r²SCAN run on Mg2 Sr13 [P-1] finished: total magnetic moment per atom = 0.07 μB per atom
r²SCAN run on Au1 Cu3 La2 [Fmmm] finished: first-neighbor distance r(Cu–Cu) = 2.45 Å, Cu–Au nearest-neighbor distance = 2.62 Å, La–Cu nearest-neighbor distance = 3.12 Å, La–Au nearest-neighbor distance = 3.19 Å
r2SCAN+rVV10 run on Cl3 In1 K1 [P-3] finished: electron DOS effective mass = 1.1 m_e, conduction-band effective DOS at room temperature = 2.8e+19 cm^-3, gap to the next-higher conduction band = 0.62 eV, valence-band hole effective mass = 3.4 m_e, mdh* = 3.2 m_e, effective valence band density of states (300 K) = 1.4e+20 cm^-3
r²SCAN run on C3 N1 O2 Zr6 [C2/m] (remark: metallic, and in good metals electrons carry most of the heat) finished: K/G = 1.57, compressional wave velocity = 7.72 km s⁻¹, transverse sound velocity = 4.53 km s⁻¹, Debye velocity = 5.02 km s⁻¹, ΘD = 642 K, κL,min = 1.7 W m-1 K-1
r2SCAN+U+rVV10 run on CrF3·3H2O [R3m] finished: hull distance = 0.0 meV atom⁻¹, mass per unit volume = 2.40 g/cm³ [lab value: CrF3(H2O)3 (hexagonal, R-3m): density = 2.2 g/cm³]
r2SCAN+rVV10 run on C8H9N3O [P-1] finished: shear elastic modulus = 6.7 GPa, E = 17.3 GPa, transverse contraction ratio = 0.29, mass per unit volume = 1.44 g/cm³, bulk modulus = 12.6 GPa, universal anisotropy index A^U = 6.2
r²SCAN run on Ga1 Ge1 Ir2 Mn2 Ti2 [P-4m2] finished: Ge 4p PDOS at EF (states/eV/Ge atom) = 0.098
r²SCAN run on Ge1 Pd2 [Pnma] finished: mean atomic volume = 15.2 A^3/atom
r²SCAN run on Al2 Mg1 Pt2 Sr1 [P-3m1] finished: reflection dip wavelength λ_dip = 450 nm, R at the reflectance dip = 32 %
r²SCAN run on B2 Se4 Sr1 [Cc] finished: hull distance = 35 meV atom⁻¹, cohesive energy of the solid = 4.27 eV/atom, mass per unit volume = 4.27 g/cm³
r²SCAN run on BaSrGe [Pnma] finished: K/G = 1.74, compressional wave velocity = 3.32 km s⁻¹, transverse sound velocity = 1.90 km s⁻¹, Debye velocity = 2.11 km s⁻¹, ΘD = 189 K, κL,min = 0.36 W m-1 K-1
r²SCAN run on Au1 Fe1 O1 [Cm] finished: normalized volume derivative of the magnetic moment, (V/M)(dM/dV) = 0.21, bulk modulus = 55.5 GPa
r²SCAN run on YScCo2Ga [Imm2] finished: mean Bader atomic volume of yttrium = 15.3 Å3, mean Bader atomic volume of scandium = 12.1 Å3, mean Bader atomic volume of cobalt = 19.1 Å3, mean Bader atomic volume of gallium = 20.1 Å3
r²SCAN run on Al1 Ge4 La2 Ni3 [P-4m2] finished: ε′(633 nm) = 2.8, imaginary permittivity ε″ at 633 nm = 15
r2SCAN+rVV10 run on C14H12Br2HgN2O4 [C2/c] finished: formation energy = -0.26 eV/atom
r²SCAN run on Sc1 Y2 Zn3 [P4/mmm] (remark: metallic, and in good metals electrons carry most of the heat) finished: electronic thermal conductivity from the Wiedemann–Franz law at room temperature = 17 W m-1 K-1, K/G = 1.73, compressional wave velocity = 4.78 km s⁻¹, transverse sound velocity = 2.73 km s⁻¹, Debye velocity = 3.03 km s⁻¹, ΘD = 326 K, κL,min = 0.74 W m-1 K-1